Simulation summary

formula; space group; system; functional; remark; result
monoclinic HfO₂; -; complex of an indium dopant on a hafnium site and a nitrogen dopant on an oxygen site (In_Hf–N_O), charge +3, spin 1/2, on the O site with 3 Hf at a mean 2.08 Å, about C1 symmetry, nucleus: O with 4 Hf at 2.11 to 2.26 Å, 2.52 Å from the atom with the most spin; r2SCAN on HSE06 geometries; in a test radical the isotropic part was over 25% off the all-electron value; "isotropic hyperfine parameter a for ¹⁷O -10.7 MHz; ¹⁷O dipolar hyperfine coupling T (A∥ = a_iso + 2T) -3.61 MHz"
amorphous SiC:H dielectric whose H atomic fraction is 42% (represented by Si₄₀C₄₄H₆₀); -; reaction Si-C + CH3OH → Si-OCH3 + H-C of one molecule with one Si-C bond, at one 1.88 Å bond chosen for a low-lying TS, where the attacked Si has 4 C neighbors and the leaving C has 4 Si, at 85°, 119° and 137° to the bond; transition-state theory on r2SCAN+rVV10; "not checked against measurements; the glass is a bond-switching model; other bonds change too; the attacked bond doesn't fully break; no tunnelling or back reaction"; log10 of the frequency factor in s⁻¹ at 900 °C, zero-point term included 12.9
aqueous half-reaction [WO2F(OH)2(H2O)]⁻ + H⁺ + e⁻ ⇌ [WOF(OH)3]⁻ + H2O; -; -; PBE0-D3(BJ)/SMD//B3LYP-D4 with no outer waters; "the same calculation in ωB97M-V/SMD missed its lab check; the method's mean absolute error on like measurements is 0.38 V"; standard reduction potential vs. SHE -0.41 V
surface-hydroxylated m-ZrO₂(1̄11) (4.5 OH_br/nm²); -; "surface O atom (bonded to H and Zr, and to C of the adsorbate; 0.8 Å above the adsorbate-free surface's top heavy atom) beside intact adsorbed MeCHO, θ = 0.75 nm⁻²"; r2SCAN ΔSCF on r2SCAN+rVV10 geometries; "its lab check passed, but had no case like this; a bond of the surface opens"; "O 1s BE (vs. E_vac of the adsorbate-free surface, one-point calibration to experiment) 537.77 eV; ΔBE(O 1s) vs. the substrate peak 3.11 eV; O 1s CLS in the initial-state approximation, relative to the substrate peak 1.76 eV; core-hole screening contribution to the O 1s BE shift relative to the substrate signal 1.35 eV"
Pd₂Si; #189; iridium dopant on a palladium site (Ir_Pd), most stable of the symmetry-inequivalent sites; RPBE on r2SCAN geometries; not checked against measurements; Ir impurity formation energy, referenced to bulk Ir and bulk Pd 0.24 eV
MoSSe bilayer on the AbA BcB-to-AbA CaC sliding path, upper layer S-Mo-Se and lower layer Se-Mo-S (bottom to top); -; out-of-plane pressure of 8 GPa, stacking labeled bottom to top, anions in uppercase; optB86b-vdW; not checked against measurements; "in-plane lattice constant held at the single-layer value 3.225 Å; electrostatic potential step change (top − bottom, in vacuum) 312.6 mV; switchable P_2D (half the absolute change in vertical dipole per area) 1.384 pC/m; 2D elastic stiffness constant C11 of the monolayer 127.1 N/m; 2D elastic stiffness constant C12 of the monolayer 28.4 N/m"
reactant complex of the gas-phase protolysis TaH3Cp2 + HCl → TaH2Cp2Cl + H2; -; total electron spin 0; PW6B95-D3(BJ)//ωB97X-D3(BJ); not checked against measurements; H − H(separated reactants) at 298 K -30.3 kJ mol⁻¹
the gas-phase ligand exchange SiH2ClCH3 + BH3 → SiH3Cl + BH2CH3; -; -; transition-state theory with Eckart tunneling on CCSD(T)//ωB97X-D3(BJ); not checked against measurements; "log10 of the bimolecular rate constant in cm³/(molecule·s) at 100 °C (high-pressure limit) -23.3; log10 of the bimolecular rate constant in cm³/(molecule·s) at 200 °C (high-pressure limit) -21.3; log10 of the bimolecular rate constant in cm³/(molecule·s) at 300 °C (high-pressure limit) -20.0; log10 of the bimolecular rate constant in cm³/(molecule·s) at 400 °C (high-pressure limit) -19.1"